compound  space group  case  method  E_surf [J/m2]
orthorhombic Mn3Fe  Immm, No. 71  (112) surface plane  r2SCAN meta-GGA  1.99
rhombohedral ErNb2Fe9  R-3m, No. 166  (0001) surface plane  r2SCAN meta-GGA  2.34
rhombohedral LuPt2Cu3  R3m, No. 160  (10-11) surface plane  r2SCAN+rVV10  1.88
Hf2Nb2C3  C2/m  (201) surface  r2SCAN meta-GGA  2.48
monoclinic Mg8Tl  C2/m, No. 12  (33-1) surface plane  r2SCAN meta-GGA  0.63
rhombohedral RbPt2Te3  R-3m, No. 166  (0001) surface plane  r2SCAN+rVV10  0.20
monoclinic Ca6Al2O  C2/m, No. 12  (100) surface plane  r2SCAN meta-GGA  0.66
m-hafnium oxide  -  (111) surface plane  r2SCAN+rVV10  1.71